Computed values

When a (1 1 0)-oriented surface of Ir$_4$PtAl$_5$ intermetallic (P4/mmm) (6.2 Å slab) is calculated with DFT-LDA, the electronic density of states near the Fermi level (within about 0.2 eV) is 0.574 states/eV per atom.

When a (100)-oriented slab of Rh$_2$InSn intermetallic (≈9-Å-thick layer, film plane {110} in the underlying cubic frame, outermost In exchanged for Fe) is calculated with DFT (PBEsol), the electronic density of states near the Fermi level (within about 0.2 eV) is 0.695 states/eV per atom, the spin polarisation in the vicinity of the Fermi level is -37.82 % and the maximum site-projected spin moment is 3.270 μ_B.

We ran r²SCAN+rVV10 on the (100) surface of Ru2Co3 (C2/m) (10.9 Å film) and found that its electronic density of states near the Fermi level (within about 0.2 eV) is 1.067 states/eV per atom, its spin polarisation in the vicinity of the Fermi level is -12.67 % and its maximum site-projected spin moment is 2.098 μ_B.

We ran DFT (PBEsol) on a (0 1 0)-oriented surface of CoCu$_2$Al$_4$ intermetallic (Cm) (5.5 Å slab) and found that its electronic density of states near the Fermi level (within about 0.2 eV) is 0.588 states/eV per atom, its spin polarisation in the vicinity of the Fermi level is -13.94 % and its maximum site-projected spin moment is 0.840 μ_B.